Relaxed structures from a DFT study of N on C's site at the intrinsic stacking fault on (111) in C (Fd-3m)

They can include metastable forms, forms that only their symmetry keeps from distorting, and reference structures, such as a clean host or a free molecule. Many lattices were held, and may come from another functional. Learned potentials proposed many of the starting structures, and made any amorphous part.

A periodic cell with the fault and a point defect at one site (263 C and 1 N atoms, charge +1), relaxed in r2SCAN:
264
Lattice="7.5537 -4.3611 0 0 8.7223 0 0 0 22.6721" pbc="T T T"
C 3.778 -2.181 1.514
C 6.296 -2.181 1.513
C 0.001 0 1.514
C 2.519 0 1.513
C 5.037 0 1.514
C 1.26 2.181 1.513
C 3.778 2.18 1.513
C 6.296 2.18 1.514
C 0.001 4.361 1.513
C 2.519 4.361 1.514
C 5.037 4.361 1.514
C 1.26 6.542 1.513
C 5.037 -2.908 2.027
C 1.26 -0.727 2.027
C 3.778 -0.727 2.027
C 6.296 -0.727 2.027
C 0.001 1.454 2.027
C 2.519 1.454 2.027
C 5.037 1.454 2.027
C 1.26 3.634 2.027
C 3.778 3.634 2.027
C 6.296 3.634 2.027
C 0.001 5.815 2.027
C 2.519 5.815 2.027
C 5.037 -2.908 3.569
C 1.26 -0.727 3.569
C 3.778 -0.727 3.569
C 6.296 -0.727 3.569
C 0.001 1.454 3.569
C 2.519 1.454 3.569
C 5.037 1.453 3.569
C 1.26 3.634 3.569
C 3.778 3.634 3.569
C 6.296 3.634 3.569
C 0.001 5.815 3.569
C 2.519 5.815 3.569
C 6.296 -3.635 4.083
C 2.519 -1.454 4.083
C 5.037 -1.454 4.083
C 1.26 0.727 4.082
C 3.778 0.727 4.083
C 6.296 0.727 4.082
C 0.001 2.907 4.083
C 2.519 2.907 4.083
C 5.036 2.907 4.083
C 1.26 5.088 4.083
C 3.778 5.088 4.082
C 0.001 7.268 4.083
C 6.296 -3.635 5.625
C 2.519 -1.454 5.625
C 5.037 -1.454 5.625
C 1.26 0.727 5.624
C 3.778 0.727 5.625
C 6.296 0.727 5.625
C 0.001 2.907 5.625
C 2.519 2.907 5.625
C 5.036 2.907 5.625
C 1.26 5.088 5.625
C 3.778 5.088 5.625
C 0.001 7.268 5.625
C 3.778 -2.181 6.138
C 6.297 -2.181 6.139
C 0.001 0 6.138
C 2.519 0 6.138
C 5.037 0 6.138
C 1.26 2.18 6.138
C 3.777 2.18 6.139
C 6.295 2.18 6.139
C 0.001 4.361 6.139
C 2.519 4.361 6.139
C 5.036 4.361 6.139
C 1.26 6.542 6.139
C 3.778 -2.181 7.681
C 6.296 -2.181 7.683
C 0.001 -0.001 7.681
C 2.519 -0.001 7.681
C 5.037 -0.001 7.68
C 1.26 2.181 7.681
C 3.778 2.18 7.683
C 6.295 2.18 7.681
C 0.001 4.361 7.681
C 2.519 4.361 7.681
C 5.037 4.361 7.681
C 1.26 6.541 7.683
C 5.037 -2.908 8.195
C 1.26 -0.725 8.194
C 3.778 -0.728 8.194
C 6.296 -0.727 8.195
C 0.003 1.452 8.194
C 2.517 1.452 8.194
C 5.037 1.453 8.195
C 1.26 3.635 8.194
C 3.777 3.634 8.195
C 6.295 3.633 8.194
C 0.001 5.815 8.195
C 2.519 5.815 8.195
C 5.036 -2.908 9.736
C 7.551 -2.906 9.743
C 3.779 -0.728 9.734
C 6.295 -0.727 9.736
C 2.523 1.455 9.743
C 5.038 1.454 9.736
C 1.26 3.635 9.734
C 3.779 3.634 9.736
C 6.295 3.633 9.734
C 0.001 5.814 9.736
C 2.519 5.814 9.736
C 1.26 7.991 9.743
C 1.26 0.726 10.234
C 2.522 -1.455 10.254
C 5.038 -1.455 10.255
C 3.78 0.724 10.254
C 6.296 0.726 10.255
C 0.002 2.91 10.254
C 2.518 2.91 10.254
C 5.036 2.907 10.255
C 7.552 2.907 10.254
C 1.26 5.088 10.255
C 3.778 5.088 10.255
C 6.294 5.085 10.254
C 5.038 -1.455 11.818
C 2.523 -1.449 11.815
N 1.26 0.726 11.822
C 3.776 0.72 11.815
C 6.296 0.726 11.818
C 0.008 2.908 11.815
C 2.512 2.908 11.815
C 5.036 2.906 11.818
C 7.551 2.912 11.815
C 1.26 5.089 11.818
C 3.778 5.088 11.818
C 6.298 5.081 11.815
C 5.039 -2.906 12.345
C 7.543 -2.901 12.347
C 3.78 -0.728 12.345
C 6.296 -0.73 12.345
C 2.531 1.46 12.347
C 5.035 1.455 12.345
C 1.26 3.636 12.345
C 3.778 3.631 12.345
C 6.294 3.633 12.345
C 0.003 5.815 12.345
C 2.517 5.815 12.345
C 1.26 7.981 12.347
C 5.037 -2.908 13.907
C 1.26 -0.725 13.907
C 3.78 -0.728 13.907
C 6.296 -0.727 13.907
C 0.003 1.452 13.907
C 2.517 1.452 13.907
C 5.037 1.453 13.907
C 1.26 3.636 13.907
C 3.778 3.634 13.907
C 6.294 3.633 13.907
C 0.001 5.814 13.907
C 2.519 5.815 13.907
C 2.521 -1.454 14.425
C 5.038 -1.455 14.426
C 1.26 0.727 14.422
C 3.779 0.725 14.425
C 6.296 0.726 14.426
C 0.002 2.909 14.425
C 2.518 2.909 14.425
C 5.036 2.906 14.426
C 7.553 2.907 14.425
C 1.26 5.089 14.426
C 3.778 5.088 14.426
C 6.294 5.086 14.425
C 6.297 -3.634 15.966
C 2.518 -1.453 15.966
C 5.037 -1.454 15.966
C 1.26 0.727 15.966
C 3.777 0.727 15.966
C 6.296 0.727 15.966
C 0.001 2.906 15.966
C 2.519 2.906 15.966
C 5.037 2.907 15.966
C 1.26 5.088 15.966
C 3.778 5.088 15.966
C 0.002 7.269 15.966
C 3.778 -2.181 16.479
C 6.296 -2.181 16.479
C 0.001 0 16.479
C 2.519 0 16.479
C 5.037 0 16.479
C 1.26 2.18 16.479
C 3.778 2.18 16.48
C 6.296 2.18 16.479
C 0.001 4.361 16.479
C 2.519 4.361 16.479
C 5.037 4.361 16.479
C 1.26 6.541 16.48
C 3.778 -2.181 18.021
C 6.296 -2.181 18.021
C 0.001 0 18.021
C 2.519 0 18.021
C 5.037 0 18.021
C 1.26 2.18 18.021
C 3.778 2.18 18.021
C 6.296 2.18 18.021
C 0.001 4.361 18.021
C 2.519 4.361 18.021
C 5.037 4.361 18.021
C 1.26 6.542 18.021
C 5.037 -2.907 18.534
C 1.26 -0.727 18.534
C 3.778 -0.727 18.534
C 6.296 -0.727 18.534
C 0.001 1.454 18.534
C 2.519 1.454 18.534
C 5.037 1.454 18.534
C 1.26 3.634 18.534
C 3.778 3.634 18.534
C 6.296 3.634 18.534
C 0.001 5.815 18.534
C 2.519 5.815 18.534
C 5.037 -2.907 20.076
C 1.26 -0.727 20.076
C 3.778 -0.727 20.076
C 6.296 -0.727 20.076
C 0.001 1.454 20.076
C 2.519 1.454 20.076
C 5.037 1.454 20.076
C 1.26 3.634 20.076
C 3.778 3.634 20.076
C 6.296 3.634 20.076
C 0.001 5.815 20.076
C 2.519 5.815 20.076
C 6.296 -3.634 20.589
C 2.519 -1.454 20.589
C 5.037 -1.454 20.589
C 1.26 0.727 20.589
C 3.778 0.727 20.589
C 6.296 0.727 20.589
C 0.001 2.907 20.589
C 2.519 2.907 20.589
C 5.037 2.907 20.589
C 1.26 5.088 20.589
C 3.778 5.088 20.589
C 0.001 7.268 20.589
C 6.296 -3.634 22.131
C 2.519 -1.454 22.13
C 5.037 -1.454 22.13
C 1.26 0.727 22.131
C 3.778 0.727 22.13
C 6.296 0.727 22.13
C 0.001 2.907 22.13
C 2.519 2.907 22.13
C 5.037 2.907 22.13
C 1.26 5.088 22.13
C 3.778 5.088 22.13
C 0.001 7.269 22.13
C 3.778 -2.181 22.644
C 6.296 -2.181 22.644
C 0.001 0 22.644
C 2.519 0 22.644
C 5.037 0 22.644
C 1.26 2.181 22.644
C 3.778 2.181 22.644
C 6.296 2.181 22.644
C 0.001 4.361 22.644
C 2.519 4.361 22.644
C 5.037 4.361 22.644
C 1.26 6.542 22.644

A periodic cell with the fault and a point defect at one site (263 C and 1 N atoms, charge +1), relaxed in r2SCAN:
264
Lattice="7.5537 -4.3611 0 0 8.7223 0 0 0 22.6721" pbc="T T T"
C 3.778 -2.181 1.513
C 6.295 -2.181 1.513
C 0.001 0 1.513
C 2.519 0 1.514
C 5.037 0 1.513
C 1.26 2.181 1.513
C 3.777 2.181 1.513
C 6.295 2.181 1.514
C 0.001 4.361 1.514
C 2.519 4.361 1.513
C 5.036 4.361 1.513
C 1.26 6.542 1.513
C 5.037 -2.907 2.027
C 1.26 -0.727 2.027
C 3.778 -0.727 2.027
C 6.295 -0.727 2.027
C 0.001 1.454 2.027
C 2.519 1.454 2.027
C 5.036 1.454 2.027
C 1.26 3.634 2.027
C 3.777 3.634 2.027
C 6.295 3.634 2.027
C 0.001 5.815 2.027
C 2.518 5.815 2.027
C 5.037 -2.907 3.569
C 1.26 -0.727 3.569
C 3.778 -0.727 3.569
C 6.296 -0.726 3.569
C 0.001 1.454 3.569
C 2.519 1.454 3.569
C 5.036 1.454 3.569
C 1.26 3.635 3.569
C 3.777 3.635 3.569
C 6.295 3.634 3.569
C 0.001 5.815 3.569
C 2.519 5.815 3.569
C 6.296 -3.634 4.083
C 2.519 -1.453 4.083
C 5.037 -1.454 4.083
C 1.26 0.727 4.082
C 3.778 0.727 4.083
C 6.295 0.727 4.083
C 0.001 2.908 4.083
C 2.519 2.908 4.083
C 5.036 2.908 4.083
C 1.26 5.089 4.083
C 3.777 5.088 4.083
C 0.001 7.269 4.083
C 6.295 -3.634 5.625
C 2.519 -1.453 5.625
C 5.037 -1.454 5.626
C 1.26 0.727 5.624
C 3.778 0.727 5.625
C 6.295 0.727 5.625
C 0.001 2.908 5.625
C 2.518 2.908 5.625
C 5.036 2.908 5.626
C 1.259 5.089 5.626
C 3.777 5.088 5.625
C 0 7.269 5.625
C 3.778 -2.18 6.139
C 6.297 -2.181 6.14
C 0.001 0 6.138
C 2.519 0 6.138
C 5.037 0 6.139
C 1.26 2.181 6.138
C 3.776 2.18 6.14
C 6.295 2.181 6.139
C 0.001 4.362 6.139
C 2.518 4.362 6.139
C 5.036 4.361 6.139
C 1.26 6.544 6.14
C 3.778 -2.181 7.681
C 6.294 -2.179 7.684
C 2.52 -0.001 7.68
C 5.037 0 7.681
C 1.26 2.183 7.68
C 3.779 2.182 7.684
C 6.295 2.181 7.681
C 0.001 4.362 7.681
C 2.519 4.362 7.681
C 5.036 4.361 7.681
C 7.553 4.36 7.68
C 1.26 6.541 7.684
C 5.037 -2.908 8.196
C 1.26 -0.72 8.194
C 3.779 -0.727 8.195
C 6.296 -0.726 8.196
C 0.006 1.451 8.194
C 2.513 1.451 8.194
C 5.037 1.453 8.196
C 1.26 3.636 8.195
C 3.777 3.635 8.196
C 6.294 3.634 8.195
C 0 5.816 8.196
C 2.519 5.816 8.196
C 5.038 -2.906 9.735
C 7.541 -2.899 9.732
C 3.779 -0.728 9.734
C 6.295 -0.728 9.735
C 2.532 1.462 9.732
C 5.036 1.455 9.735
C 1.26 3.636 9.735
C 3.778 3.633 9.735
C 6.294 3.633 9.734
C 0.003 5.815 9.735
C 2.517 5.815 9.735
C 1.26 7.98 9.732
C 5.037 -1.454 10.258
C 2.523 -1.448 10.26
N 1.26 0.727 10.256
C 3.775 0.721 10.261
C 6.296 0.727 10.259
C 0.007 2.909 10.26
C 2.512 2.909 10.261
C 5.036 2.907 10.258
C 7.55 2.913 10.261
C 1.26 5.089 10.258
C 3.778 5.088 10.259
C 6.298 5.082 10.26
C 2.521 -1.454 11.822
C 5.037 -1.454 11.821
C 1.26 0.727 11.841
C 3.779 0.725 11.822
C 6.295 0.727 11.821
C 0.002 2.91 11.821
C 2.518 2.91 11.822
C 5.036 2.907 11.821
C 7.552 2.907 11.822
C 1.26 5.089 11.821
C 3.778 5.088 11.821
C 6.294 5.086 11.821
C 5.036 -2.907 12.344
C 7.55 -2.905 12.337
C 3.779 -0.728 12.345
C 6.295 -0.726 12.344
C 2.523 1.456 12.337
C 5.037 1.454 12.344
C 1.26 3.636 12.345
C 3.778 3.635 12.344
C 6.294 3.634 12.345
C 0.001 5.814 12.344
C 2.519 5.814 12.344
C 1.26 7.991 12.337
C 5.036 -2.908 13.907
C 1.259 -0.725 13.908
C 3.778 -0.727 13.908
C 6.295 -0.727 13.907
C 0.002 1.453 13.907
C 2.517 1.453 13.907
C 5.036 1.453 13.907
C 1.259 3.635 13.908
C 3.777 3.634 13.907
C 6.295 3.634 13.908
C 0.001 5.815 13.907
C 2.519 5.815 13.907
C 6.295 -3.635 14.424
C 2.519 -1.454 14.424
C 5.037 -1.454 14.425
C 1.259 0.727 14.425
C 3.777 0.726 14.424
C 6.295 0.727 14.425
C 0.001 2.908 14.424
C 2.518 2.908 14.424
C 5.036 2.907 14.426
C 1.26 5.088 14.426
C 3.778 5.088 14.425
C 0 7.268 14.424
C 6.296 -3.634 15.965
C 2.518 -1.454 15.965
C 5.036 -1.454 15.965
C 1.259 0.726 15.967
C 3.777 0.727 15.965
C 6.295 0.726 15.965
C 0 2.907 15.965
C 2.518 2.907 15.965
C 5.036 2.907 15.966
C 1.259 5.088 15.966
C 3.777 5.088 15.965
C 0.001 7.268 15.965
C 3.777 -2.181 16.479
C 6.295 -2.181 16.479
C 0 0 16.479
C 2.518 0 16.479
C 5.036 0 16.479
C 1.259 2.18 16.479
C 3.777 2.18 16.479
C 6.295 2.18 16.479
C 0 4.361 16.479
C 2.518 4.361 16.479
C 5.036 4.361 16.479
C 1.259 6.541 16.479
C 3.777 -2.181 18.02
C 6.295 -2.181 18.021
C 0 0 18.021
C 2.518 0 18.021
C 5.036 0 18.021
C 1.259 2.18 18.021
C 3.777 2.18 18.021
C 6.295 2.18 18.021
C 0.001 4.361 18.021
C 2.518 4.361 18.021
C 5.036 4.361 18.021
C 1.259 6.541 18.021
C 5.036 -2.908 18.534
C 1.259 -0.727 18.534
C 3.777 -0.727 18.534
C 6.295 -0.727 18.534
C 0 1.453 18.534
C 2.518 1.453 18.534
C 5.036 1.453 18.534
C 1.259 3.634 18.534
C 3.777 3.634 18.534
C 6.295 3.634 18.534
C 0 5.815 18.534
C 2.518 5.815 18.534
C 5.036 -2.908 20.076
C 1.26 -0.727 20.076
C 3.778 -0.727 20.076
C 6.295 -0.727 20.076
C 0.001 1.454 20.076
C 2.519 1.453 20.076
C 5.036 1.453 20.076
C 1.26 3.634 20.076
C 3.778 3.634 20.076
C 6.295 3.634 20.076
C 0.001 5.815 20.076
C 2.519 5.815 20.076
C 6.295 -3.634 20.589
C 2.519 -1.454 20.589
C 5.037 -1.454 20.589
C 1.26 0.727 20.589
C 3.777 0.727 20.589
C 6.295 0.727 20.589
C 0.001 2.907 20.589
C 2.519 2.907 20.589
C 5.036 2.907 20.589
C 1.26 5.088 20.589
C 3.778 5.088 20.589
C 0.001 7.268 20.589
C 6.295 -3.635 22.13
C 2.519 -1.454 22.13
C 5.036 -1.454 22.13
C 1.26 0.727 22.13
C 3.777 0.727 22.13
C 6.295 0.727 22.13
C 0.001 2.907 22.13
C 2.518 2.907 22.13
C 5.036 2.907 22.13
C 1.259 5.088 22.13
C 3.777 5.088 22.13
C 0.001 7.268 22.13
C 3.777 -2.181 22.644
C 6.295 -2.181 22.644
C 0.001 0 22.644
C 2.519 0 22.644
C 5.036 0 22.644
C 1.259 2.18 22.644
C 3.777 2.18 22.644
C 6.295 2.18 22.644
C 0.001 4.361 22.644
C 2.518 4.361 22.644
C 5.036 4.361 22.644
C 1.259 6.542 22.644

A periodic cell with the fault and a point defect at one site (263 C and 1 N atoms, charge +1), relaxed in r2SCAN:
264
Lattice="7.5537 -4.3611 0 0 8.7223 0 0 0 22.6721" pbc="T T T"
C 3.778 -2.181 1.513
C 6.295 -2.181 1.513
C 0.001 0 1.514
C 2.519 0 1.513
C 5.037 0 1.514
C 1.26 2.181 1.513
C 3.777 2.181 1.513
C 6.295 2.18 1.513
C 0.001 4.361 1.513
C 2.519 4.361 1.513
C 5.036 4.361 1.513
C 1.26 6.542 1.513
C 5.037 -2.907 2.027
C 1.26 -0.727 2.027
C 3.778 -0.727 2.027
C 6.296 -0.727 2.027
C 0.001 1.454 2.027
C 2.519 1.454 2.027
C 5.036 1.454 2.027
C 1.26 3.634 2.027
C 3.777 3.634 2.027
C 6.295 3.634 2.027
C 0.001 5.815 2.027
C 2.519 5.815 2.027
C 5.036 -2.907 3.569
C 1.259 -0.727 3.569
C 3.777 -0.727 3.569
C 6.296 -0.727 3.57
C 0.001 1.454 3.569
C 2.518 1.454 3.569
C 5.036 1.454 3.569
C 1.26 3.634 3.569
C 3.777 3.635 3.569
C 6.295 3.634 3.569
C 0.001 5.815 3.569
C 2.518 5.815 3.569
C 6.295 -3.634 4.083
C 2.518 -1.453 4.083
C 5.037 -1.454 4.083
C 1.26 0.727 4.082
C 3.777 0.727 4.082
C 6.296 0.727 4.083
C 0.001 2.907 4.083
C 2.519 2.907 4.082
C 5.035 2.907 4.083
C 1.26 5.088 4.083
C 3.777 5.088 4.083
C 0 7.269 4.083
C 6.295 -3.634 5.625
C 2.518 -1.454 5.627
C 5.036 -1.454 5.625
C 1.259 0.727 5.625
C 3.778 0.727 5.625
C 6.295 0.727 5.625
C 0.001 2.907 5.627
C 2.518 2.908 5.625
C 5.036 2.908 5.627
C 1.259 5.088 5.625
C 3.777 5.088 5.625
C 0 7.269 5.625
C 3.778 -2.18 6.139
C 6.295 -2.181 6.139
C 0 0 6.138
C 2.518 0.003 6.138
C 5.037 0 6.138
C 1.262 2.179 6.138
C 3.775 2.179 6.138
C 6.295 2.18 6.139
C 0.001 4.361 6.139
C 2.518 4.362 6.138
C 5.036 4.361 6.139
C 1.259 6.542 6.139
C 3.777 -2.182 7.681
C 6.294 -2.18 7.681
C -0.001 0 7.68
C 2.518 -0.004 7.687
C 5.037 0 7.68
C 1.256 2.183 7.687
C 3.781 2.183 7.687
C 6.296 2.181 7.681
C -0.001 4.362 7.681
C 2.518 4.362 7.68
C 5.037 4.362 7.681
C 1.259 6.541 7.681
C 5.036 -2.907 8.197
C 7.553 -2.909 8.195
C 3.779 -0.727 8.195
C 6.295 -0.727 8.196
C 2.518 1.454 8.179
C 5.038 1.452 8.195
C 1.26 3.636 8.195
C 3.777 3.636 8.195
C 6.295 3.634 8.196
C 0 5.815 8.196
C 2.518 5.815 8.196
C 1.257 7.995 8.195
C 5.036 -2.907 9.736
C 1.265 -0.728 9.733
C 3.771 -0.728 9.733
C 6.294 -0.726 9.736
C 0.003 1.46 9.733
N 2.518 1.454 9.738
C 5.034 1.459 9.733
C 1.256 3.63 9.733
C 3.781 3.629 9.733
C 6.296 3.635 9.736
C 0.001 5.815 9.736
C 2.518 5.814 9.736
C 6.297 -3.636 10.259
C 5.037 -1.451 10.259
C 7.553 -1.453 10.258
C 1.248 0.72 10.262
C 3.789 0.72 10.262
C 6.294 0.725 10.259
C 2.518 2.921 10.262
C 5.038 2.908 10.259
C 1.262 5.087 10.259
C 3.775 5.087 10.259
C 0 7.271 10.259
C 2.518 7.267 10.259
C 6.295 -3.634 11.822
C 5.036 -1.454 11.822
C 7.552 -1.453 11.821
C 1.261 0.728 11.822
C 3.775 0.728 11.822
C 6.295 0.727 11.822
C 2.518 2.905 11.822
C 5.038 2.908 11.822
C 1.259 5.088 11.822
C 3.777 5.088 11.822
C 0 7.269 11.822
C 2.518 7.267 11.822
C 5.036 -2.908 12.344
C 7.552 -2.905 12.343
C 3.776 -0.729 12.343
C 6.294 -0.726 12.344
C 2.518 1.454 12.34
C 5.038 1.455 12.343
C 1.257 3.635 12.343
C 3.779 3.634 12.343
C 6.296 3.635 12.344
C 0 5.815 12.344
C 2.518 5.814 12.344
C 1.26 7.993 12.343
C 5.036 -2.908 13.907
C 1.259 -0.727 13.907
C 3.777 -0.727 13.907
C 6.295 -0.727 13.907
C 0 1.454 13.907
C 2.518 1.453 13.907
C 5.035 1.453 13.907
C 1.259 3.634 13.907
C 3.777 3.634 13.907
C 6.295 3.634 13.907
C 0 5.815 13.907
C 2.518 5.815 13.907
C 6.295 -3.635 14.425
C 2.518 -1.454 14.425
C 5.036 -1.454 14.425
C 1.259 0.727 14.424
C 3.777 0.727 14.424
C 6.295 0.727 14.425
C 0 2.907 14.425
C 2.518 2.908 14.424
C 5.036 2.907 14.425
C 1.259 5.088 14.425
C 3.777 5.088 14.425
C 0 7.268 14.425
C 6.295 -3.634 15.965
C 2.518 -1.454 15.965
C 5.036 -1.454 15.965
C 1.259 0.727 15.966
C 3.777 0.727 15.965
C 6.295 0.727 15.965
C 0 2.907 15.965
C 2.518 2.907 15.965
C 5.036 2.907 15.965
C 1.259 5.088 15.965
C 3.777 5.088 15.965
C 0 7.269 15.965
C 3.777 -2.181 16.479
C 6.295 -2.181 16.479
C 0 0 16.479
C 2.518 0 16.479
C 5.036 0 16.479
C 1.259 2.18 16.479
C 3.777 2.18 16.479
C 6.295 2.18 16.479
C 0 4.361 16.479
C 2.518 4.361 16.479
C 5.036 4.361 16.479
C 1.259 6.542 16.479
C 3.777 -2.181 18.021
C 6.295 -2.181 18.021
C 0 0 18.021
C 2.518 0 18.021
C 5.036 0 18.021
C 1.259 2.18 18.021
C 3.777 2.18 18.021
C 6.295 2.18 18.021
C 0 4.361 18.021
C 2.518 4.361 18.021
C 5.036 4.361 18.021
C 1.259 6.541 18.021
C 5.036 -2.908 18.534
C 1.259 -0.727 18.534
C 3.777 -0.727 18.534
C 6.295 -0.727 18.534
C 0 1.454 18.534
C 2.518 1.453 18.534
C 5.036 1.454 18.534
C 1.259 3.634 18.534
C 3.777 3.634 18.534
C 6.295 3.634 18.534
C 0 5.815 18.534
C 2.518 5.815 18.534
C 5.036 -2.908 20.075
C 1.259 -0.727 20.075
C 3.777 -0.727 20.076
C 6.295 -0.727 20.075
C 0 1.454 20.076
C 2.518 1.453 20.075
C 5.036 1.453 20.076
C 1.259 3.634 20.076
C 3.777 3.634 20.076
C 6.295 3.634 20.076
C 0 5.815 20.075
C 2.518 5.815 20.076
C 6.295 -3.634 20.589
C 2.518 -1.454 20.589
C 5.036 -1.454 20.589
C 1.259 0.727 20.589
C 3.777 0.727 20.589
C 6.295 0.727 20.589
C 0 2.907 20.589
C 2.518 2.907 20.588
C 5.036 2.907 20.589
C 1.259 5.088 20.589
C 3.777 5.088 20.589
C 0 7.268 20.589
C 6.295 -3.634 22.13
C 2.519 -1.454 22.13
C 5.036 -1.454 22.13
C 1.26 0.727 22.13
C 3.778 0.727 22.13
C 6.295 0.727 22.13
C 0.001 2.907 22.13
C 2.519 2.907 22.13
C 5.036 2.907 22.13
C 1.259 5.088 22.13
C 3.777 5.088 22.13
C 0.001 7.268 22.13
C 3.777 -2.181 22.644
C 6.295 -2.181 22.644
C 0.001 0 22.644
C 2.519 0 22.643
C 5.037 0 22.644
C 1.26 2.18 22.643
C 3.778 2.18 22.644
C 6.295 2.18 22.643
C 0.001 4.361 22.644
C 2.518 4.361 22.643
C 5.036 4.361 22.644
C 1.26 6.542 22.644
